Within RPBE, orthorhombic cesium sulfate (remark: the highest of several in any direction) is found to have a wavenumber of the LO mode at the zone centre of 1076 1/cm. Within LDA, BaMnO$_3$ (barium manganite) (space group #186) (remark: the highest of several in any direction) is found to have a wavenumber of the LO mode at the zone centre of 697 1/cm. LiV3O8 (space group P21/m) was studied in revPBE (remark: the highest of several in any direction), where its wavenumber of the LO mode at the zone centre equals 1023 1/cm. KLuW2O8 (space group C2/c) was studied in HSEsol (remark: the highest of several in any direction), where its wavenumber of the LO mode at the zone centre equals 978 1/cm. In experiments on AgF (Fm-3m), the zone-centre LO phonon is 9.6 THz (NaCl structure). Within revPBE+D3, B1 silver fluoride (remark: the same as its TO mode, since it is a metal in this method) is found to have a wavenumber of the LO mode at the zone centre of 178 1/cm. BiTeI (bismuth telluroiodide) (space group #156) was studied in r²SCAN+D3 (remark: the highest of several in any direction), where its wavenumber of the LO mode at the zone centre equals 155 1/cm.